Q: What does HISS give for NaAg2Cl3 [I4/mmm]?
A: The calculated Eg is 3.62 eV.